First-principles data

compound	symmetry	system	method	result
Mg7Sn	I4/mmm	In substituting for Sn, 1 in 9	optB88-vdW	density of states within about 0.4 eV of the Fermi level 0.387 states/eV per atom
Pd3Au4AgSn8	P-3m1, trigonal	antimony substitutional on tin (site 4 of 4), 1 in 24	DFT (PBEsol)	density of states within about 0.4 eV of the Fermi level 0.360 states/eV per atom
MgZr6Sn	P-6m2, hexagonal	-	DFT (PBEsol)	density of states within about 0.4 eV of the Fermi level 0.894 states/eV per atom
Sr2Pt3Al4Ge	P-4m2, tetragonal	tin substitutional on germanium, 1 in 4	HSE06 hybrid DFT	density of states within about 0.4 eV of the Fermi level 0.404 states/eV per atom
TiNb3C3	R3m, rhombohedral	-	HISS	density of states within about 0.4 eV of the Fermi level 0.402 states/eV per atom
V2Mo2Al3	R-3m, rhombohedral	-	DFT-LDA	density of states within about 0.4 eV of the Fermi level 0.644 states/eV per atom
Y2Rh2In	C2/m, monoclinic	-	r2SCAN meta-GGA	density of states within about 0.4 eV of the Fermi level 0.604 states/eV per atom
Nb5V3C3N5	P3m1, trigonal	oxygen substitutional on carbon (next to 6 V), 11.1% O	HSE06 hybrid DFT	density of states within about 0.4 eV of the Fermi level 0.330 states/eV per atom
Sr8PtBi5	I-4, tetragonal	neutral nitrogen interstitial, 28-atom cell	r2SCAN meta-GGA	density of states within about 0.4 eV of the Fermi level 0.192 states/eV per atom
Ir2AlGaO8	Imm2, orthorhombic	-	r2SCAN meta-GGA	density of states within about 0.4 eV of the Fermi level 0.325 states/eV per atom; energy of mixing from IrGaO4 and IrAlO4 in the I41md structure 2.286 meV/atom
ZrRh8Sb2	Immm, orthorhombic	-	SG4	density of states within about 0.4 eV of the Fermi level 0.825 states/eV per atom
Mg2TaPd9	P4/mmm, tetragonal	-	r²SCAN-L	density of states within about 0.4 eV of the Fermi level 0.691 states/eV per atom